Calculations on Ruddlesden–Popper Sr3Ti2O7 in I4/mmm (+2% biaxial strain in the (001) plane) with AM05 yield a hole eff. mass (directional harmonic avg.) of 1.422 m0, a strain energy of 8.528 meV atom⁻¹ and an avg. in-plane stress (+ = tension) of 5.354 GPa. Calculations on HfSi2O6 in C222 with DFT-PBEsol (remark: doubtful) yield a hole eff. mass (directional harmonic avg.) of 1.971 m0. Calculations on ScTaO4 in I-4m2 with DFT-PBE yield a hole eff. mass (directional harmonic avg.) of 2.119 m0. Calculations on MgZnNBr in R3m with r2SCAN+D3(BJ) (remark: doubtful) yield a hole eff. mass (directional harmonic avg.) of 0.672 m0. With DFT-PBE, we obtain for Ta3VO10 in Amm2 (sheared by +1.5% between the [001] and [100] axes) (remark: doubtful) a hole eff. mass (directional harmonic avg.) of 3.846 m0. With DFT-PBE, we obtain for WMo3S4Se4 in Pm a hole eff. mass (directional harmonic avg.) of 0.883 m0. Calculations on ScLaBiAlO6 in R3 with DFT-r2SCAN (remark: doubtful) yield a hole eff. mass (directional harmonic avg.) of 4.077 m0. Calculations on lithium indium oxide in P-6m2 with DFT-PBEsol yield a hole eff. mass (directional harmonic avg.) of 0.944 m0. Calculations on MgHgI4 in P-4m2 with LDA+SOC yield a hole eff. mass (directional harmonic avg.) of 0.535 m0. With DFT (LDA), we obtain for YScAl2N4 in Pmm2 ((001)-plane biaxial strain: -2%) a hole eff. mass (directional harmonic avg.) of 0.425 m0. Calculations on TaSbO5 in P2/m with MS2 yield a hole eff. mass (directional harmonic avg.) of 1.593 m0. With DFT (LDA), we obtain for wurtzite silicon carbide (-1% uniaxial deformation along [0001]) a hole eff. mass (directional harmonic avg.) of 0.631 m0, a strain energy of 1.810 meV atom⁻¹ and a uniaxial stress σ (positive in tension) of -5.775 GPa. Experimentally, unstrained SiC (α, P63mc) has a hole mass of 1 m_e (weighted average). Calculations on Si5GeN8 in Pm (+0.75% uniaxial strain along [100]) with GFN1-xTB (tight binding) yield a hole eff. mass (directional harmonic avg.) of 1.682 m0. With revPBE+D3(BJ), we obtain for BaSr3Si4N8 in Cm (biaxially strained by +3% in the (001) plane, cell otherwise fixed) a hole eff. mass (directional harmonic avg.) of 0.841 m0. Calculations on Ruddlesden-Popper Sr2ZrO4 in I4/mmm (-1.6% uniaxial deformation along [001]) with GLLB-SC (remark: doubtful) yield a hole eff. mass (directional harmonic avg.) of 1.849 m0. With DFT-r2SCAN, we obtain for La3ScO6 in Cm (constrained to the La3YO6 lattice) (remark: doubtful) a hole eff. mass (directional harmonic avg.) of 3.161 m0. With DFT-PBEsol, we obtain for Cd2SSe in P3m1 ((0001)-plane biaxial strain: +1%) a hole eff. mass (directional harmonic avg.) of 0.215 m0, a strain energy of 1.448 meV atom⁻¹ and an avg. in-plane stress (+ = tension) of 0.875 GPa. Calculations on WMoS2Se2 in P-3m1 ([1-100] axis strained by +1%, remaining dimensions unchanged) with r2SCAN+D3(BJ) yield a hole eff. mass (directional harmonic avg.) of 1.055 m0, a strain energy of 1.184 meV atom⁻¹ and a uniaxial stress σ (positive in tension) of 2.118 GPa. Calculations on hexagonal diamond Si in P63/mmc (+4.5% biaxial strain in the (0001) plane) with SCC-DFTB (tight binding) yield a hole eff. mass (directional harmonic avg.) of 0.130 m0, a strain energy of 53.93 meV atom⁻¹ and an avg. in-plane stress (+ = tension) of 8.830 GPa. In experiments on unstrained Si (diamond, Fd-3m), the hole mass is 0.52 m_e (300 K). With DFT-PBE, we obtain for K2CaC2O6 in R-3m (biaxially strained by -1.5% in the (0001) plane, cell otherwise fixed) (remark: doubtful) a hole eff. mass (directional harmonic avg.) of 2.250 m0. Calculations on Ga2AlBAs4 in Pm ([100] axis strained by +1.5%, remaining dimensions unchanged) with MS2 yield a hole eff. mass (directional harmonic avg.) of 0.164 m0. With r2SCAN+rVV10, we obtain for ruthenium tetroxide in C2/c (under an applied pressure of 8 GPa) a hole eff. mass (directional harmonic avg.) of 1.419 m0. With DFT-PBE, we obtain for LaSi2NbO8 in I-4m2 (biaxially strained by +2.4% in the (100) plane, cell otherwise fixed) a hole eff. mass (directional harmonic avg.) of 1.201 m0. Calculations on Ga2AlSbAs2 in Cm (biaxially strained by +2% in the (001) plane, cell otherwise fixed) with DFT-r2SCAN yield a hole eff. mass (directional harmonic avg.) of 0.128 m0, a strain energy of 9.134 meV atom⁻¹ and an avg. in-plane stress (+ = tension) of 2.906 GPa. With DFT-PBE, we obtain for Ag5PS4Cl2 in Amm2 a hole eff. mass (directional harmonic avg.) of 1.426 m0. With DFT-r2SCAN, we obtain for ZnGeO2 in P4/nmm a hole eff. mass (directional harmonic avg.) of 0.941 m0. Calculations on In5Sc3N8 in P-42m with DFT (LDA) yield a hole eff. mass (directional harmonic avg.) of 1.313 m0. With DFT-r2SCAN, we obtain for K4HgP2 in R-3m (remark: doubtful) a hole eff. mass (directional harmonic avg.) of 2.430 m0. With DFT-PBEsol, we obtain for HgMg3S2Te2 in P3m1 a hole eff. mass (directional harmonic avg.) of 0.227 m0. Calculations on Ca2TiSnO6 in P4mm (on the lattice of Pb2TiSnO6) with WC (remark: doubtful) yield a hole eff. mass (directional harmonic avg.) of 1.609 m0. Calculations on NaLaZr2O6 in P4/mmm (under an applied pressure of 4 GPa) with DFT-r2SCAN (remark: doubtful) yield a hole eff. mass (directional harmonic avg.) of 1.436 m0. With DFT-PBE, we obtain for Y2GeSiO7 in Cm (remark: doubtful) a hole eff. mass (directional harmonic avg.) of 3.253 m0.